1. Zr3Al in Pm-3m: r2SCAN reflectivity at 450 nm 59 %, reflectivity at 550 nm 59 %, reflectivity at 633 nm 52 %, reflectivity at 650 nm 53 %
2. Ba₃Cu₂Zn₂As₄ in P3̄m1: r2SCAN+rVV10 reflectivity at 450 nm 36 %, reflectivity at 550 nm 42 %, reflectivity at 633 nm 44 %, reflectivity at 650 nm 44 %
3. LaIrSb in Pnma: r2SCAN reflectivity at 450 nm 45 %, reflectivity at 550 nm 39 %, reflectivity at 633 nm 41 %, reflectivity at 650 nm 42 %
4. Sc₂ZrNbO in P4/mmm: r2SCAN reflectivity at 450 nm 52 %, reflectivity at 550 nm 58 %, reflectivity at 633 nm 59 %, reflectivity at 650 nm 59 %
5. Ti₃Te₄Se₂ in P3m1: r2SCAN+rVV10 reflectivity at 450 nm 32 %, reflectivity at 550 nm 36 %, reflectivity at 633 nm 34 %, reflectivity at 650 nm 36 %
6. Sc₃AlO in Cmmm: r2SCAN reflectivity at 450 nm 51 %, reflectivity at 550 nm 51 %, reflectivity at 633 nm 51 %, reflectivity at 650 nm 50 %
7. Ca₂Ag₃Al₅ in P4̄m2: r2SCAN reflectivity at 450 nm 67 %, reflectivity at 550 nm 62 %, reflectivity at 633 nm 63 %, reflectivity at 650 nm 62 %
8. NiCoPdS4 in Imma: r2SCAN reflectivity at 450 nm 46 %, reflectivity at 550 nm 50 %, reflectivity at 633 nm 49 %, reflectivity at 650 nm 49 %
9. CuAuSn in I4/mmm: r2SCAN reflectivity at 450 nm 69 %, reflectivity at 550 nm 77 %, reflectivity at 633 nm 79 %, reflectivity at 650 nm 79 %
10. Fe₂AlGe in Pm3̄m: r2SCAN reflectivity at 450 nm 43 %, reflectivity at 550 nm 48 %, reflectivity at 633 nm 54 %, reflectivity at 650 nm 53 %
11. YPd₂P₂ in I4/mmm: r2SCAN reflectivity at 450 nm 44 %, reflectivity at 550 nm 45 %, reflectivity at 633 nm 44 %, reflectivity at 650 nm 44 %
12. VCr₅Ge₂ in P4̄m2: r2SCAN reflectivity at 450 nm 65 %, reflectivity at 550 nm 64 %, reflectivity at 633 nm 65 %, reflectivity at 650 nm 65 %
13. LaAgSn in P6₃/mmc: r2SCAN reflectivity at 450 nm 42 %, reflectivity at 550 nm 46 %, reflectivity at 633 nm 47 %, reflectivity at 650 nm 48 %
14. Y3Au2Ga4 in C2/m: r2SCAN reflectivity at 450 nm 48 %, reflectivity at 550 nm 53 %, reflectivity at 633 nm 57 %, reflectivity at 650 nm 58 %
15. Zr4CoAl in I422: r2SCAN reflectivity at 450 nm 56 %, reflectivity at 550 nm 57 %, reflectivity at 633 nm 59 %, reflectivity at 650 nm 60 %
16. filled skutterudite LaRu₄P₁₂: r2SCAN reflectivity at 450 nm 46 %, reflectivity at 550 nm 45 %, reflectivity at 633 nm 44 %, reflectivity at 650 nm 43 %
17. ScAg₂Al in Fm3̄m: r2SCAN reflectivity at 450 nm 41 %, reflectivity at 550 nm 42 %, reflectivity at 633 nm 58 %, reflectivity at 650 nm 59 %
18. CaAg₆Sn₆ in Immm: r2SCAN reflectivity at 450 nm 67 %, reflectivity at 550 nm 71 %, reflectivity at 633 nm 71 %, reflectivity at 650 nm 70 %
19. W₄Pt₅Cu in P4/mmm: r2SCAN reflectivity at 450 nm 60 %, reflectivity at 550 nm 58 %, reflectivity at 633 nm 59 %, reflectivity at 650 nm 61 %
20. ThSiSe in I4/mmm: r2SCAN reflectivity at 450 nm 40 %, reflectivity at 550 nm 35 %, reflectivity at 633 nm 31 %, reflectivity at 650 nm 31 %
21. C40 VGe2 in P6422: r2SCAN reflectivity at 450 nm 49 %, reflectivity at 550 nm 51 %, reflectivity at 633 nm 56 %, reflectivity at 650 nm 57 %
22. LaPtSb in P63/mmc: r2SCAN+rVV10 reflectivity at 450 nm 39 %, reflectivity at 550 nm 40 %, reflectivity at 633 nm 47 %, reflectivity at 650 nm 47 %
23. Mg2Pt3Ge in R-3m: r2SCAN reflectivity at 450 nm 58 %, reflectivity at 550 nm 63 %, reflectivity at 633 nm 61 %, reflectivity at 650 nm 62 %
24. SrMg2 in Imma: r2SCAN reflectivity at 450 nm 70 %, reflectivity at 550 nm 75 %, reflectivity at 633 nm 79 %, reflectivity at 650 nm 79 %